1. Heusler Co2FeSi, +1.8% [001]/[110] shear strain: optPBE-vdW calculated energy band gap 0.00 eV